DFT results

HfTi3Ge2Si6 (#3), biaxial ε∥ = +1.5%, (001) plane; DFT-PBE; density of states within about 0.4 eV of the Fermi energy 0.369 states/eV per atom; energy relative to the unstrained structure 5.518 meV/atom; avg. in-plane stress (+ = tension) 3.959 GPa
MnAuNiIn (#215); DFT (LDA); density of states within about 0.4 eV of the Fermi energy 0.495 states/eV per atom; spin polarization ratio near the Fermi energy -8.33 %; largest atomic spin magnetic moment 3.534 μB
Pd2PtCo3O6 (C2/m), at 5 GPa; DFT-PBE; density of states within about 0.4 eV of the Fermi energy 0.292 states/eV per atom
Nb2TiVO8 (#12), strained +4.5% in shear between [010] and [001]; DFT-PBEsol; density of states within about 0.4 eV of the Fermi energy 0.461 states/eV per atom; spin polarization ratio near the Fermi energy 52.78 %; largest atomic spin magnetic moment 1.598 μB; energy relative to the unstrained structure 6.825 meV/atom; shear stress 4.446 GPa
TlW6O18 (#183); DFT-PBEsol (remark: doubtful); density of states within about 0.4 eV of the Fermi energy 0.078 states/eV per atom
Ti6CN5 (#10); DFT-PBEsol; density of states within about 0.4 eV of the Fermi energy 0.378 states/eV per atom
MoPt2Ni3Si6 (#99); DFT-PBEsol; density of states within about 0.4 eV of the Fermi energy 0.337 states/eV per atom
Mo6NiS8 (#148), at 12 gigapascals; DFT (LDA); density of states within about 0.4 eV of the Fermi energy 0.556 states/eV per atom; largest atomic spin magnetic moment 0.000 μB
V2Al5 (#127), uniaxial [100] strain of +1%; PW91; density of states within about 0.4 eV of the Fermi energy 0.600 states/eV per atom
TaNb3W4Mo4 (#8), uniaxial [100] strain of -1.5%; DFT-PBE (remark: doubtful: the k-mesh, or the interpolation on it, may be too coarse); density of states within about 0.4 eV of the Fermi energy 0.561 states/eV per atom
orthorhombic dicobalt silicide; DFT-PBEsol; density of states within about 0.4 eV of the Fermi energy 0.969 states/eV per atom; spin polarization ratio near the Fermi energy -4.51 %; largest atomic spin magnetic moment 0.275 μB
YPd3N2I2 (Cc), -4.5% biaxial strain in the (001) plane, other dimensions held; vdW-DF-C09; density of states within about 0.4 eV of the Fermi energy 0.449 states/eV per atom
TiRuNi2Si8 (P2/m), at 6 GPa; DFT-PBEsol; density of states within about 0.4 eV of the Fermi energy 0.297 states/eV per atom
TaW2SnSe3S5 (P3m1), +0.8% biaxial strain in the (0001) plane; rev-vdW-DF2 (remark: doubtful: the result may owe much to the strain of another method's geometry); density of states within about 0.4 eV of the Fermi energy 0.327 states/eV per atom
ZrW5N6 (#162), uniaxial [1-100] strain of -0.5%; DFT-PBE; density of states within about 0.4 eV of the Fermi energy 0.433 states/eV per atom; energy relative to the unstrained structure 0.337 meV/atom; uniaxial stress (tension positive) -1.990 GPa
TaMnFe4 (#186); rSCAN; density of states within about 0.4 eV of the Fermi energy 0.536 states/eV per atom; spin polarization ratio near the Fermi energy 10.36 %; largest atomic spin magnetic moment 3.434 μB
PtNi3 (#12), without spin polarization; DFT-PBE (remark: doubtful); density of states within about 0.4 eV of the Fermi energy 2.016 states/eV per atom
Hf2Zr2Ti3N7 (#160), biaxial ε∥ = +1.5%, (0001) plane; r2SCAN+rVV10; density of states within about 0.4 eV of the Fermi energy 0.340 states/eV per atom
TaW2MoSe8 (#25); optB88-vdW; density of states within about 0.4 eV of the Fermi energy 0.347 states/eV per atom
PbVO3 (#99), without spin polarization; optB86b-vdW; density of states within about 0.4 eV of the Fermi energy 0.362 states/eV per atom
W3MoGeSi7 (#38), biaxial ε∥ = +1.5%, (010) plane; DFT-r2SCAN; density of states within about 0.4 eV of the Fermi energy 0.126 states/eV per atom; energy relative to the unstrained structure 9.644 meV/atom; avg. in-plane stress (+ = tension) 7.400 GPa
Ca2In (#62), biaxial ε∥ = -1%, (001) plane; DFT-PBEsol; density of states within about 0.4 eV of the Fermi energy 0.780 states/eV per atom; energy relative to the unstrained structure 1.339 meV/atom; avg. in-plane stress (+ = tension) -0.634 GPa
Hf2Ti3NbN6 (#12), biaxial ε∥ = +1%, (001) plane; DFT-r2SCAN; density of states within about 0.4 eV of the Fermi energy 0.414 states/eV per atom; energy relative to the unstrained structure 3.776 meV/atom; avg. in-plane stress (+ = tension) 5.992 GPa
Mn3Fe3O8 (#166); DFT-r2SCAN (remark: not the ground state); density of states within about 0.4 eV of the Fermi energy 0.337 states/eV per atom; spin polarization ratio near the Fermi energy -45.12 %; largest atomic spin magnetic moment 3.901 μB